Computed values

TiZr<sub>2</sub>Si<sub>3</sub>O<sub>12</sub> (#3); PBEsol; ΔE<sub>mix</sub> vs. P2 TiSiO<sub>4</sub> and P2 ZrSiO<sub>4</sub> -11.78 meV per atom
Ti<sub>2</sub>ZrSi<sub>3</sub>O<sub>12</sub> (#1); SCAN (remark: doubtful: it includes the strain energy of another functional's geometry); ΔE<sub>mix</sub> vs. P2 TiSiO<sub>4</sub> and P2 ZrSiO<sub>4</sub> 0.374 meV per atom